- In2AlN3 (space group Cmc2_1), (100)-oriented surface, 5.1-Å-thick slab: DFT-PBEsol ionisation energy 4.9 eV
- lonsdaleite (carbon), (10-10)-oriented surface, 8.7-Å-thick slab passivated with hydrogen: DFT-PBE ionisation energy 3.1 eV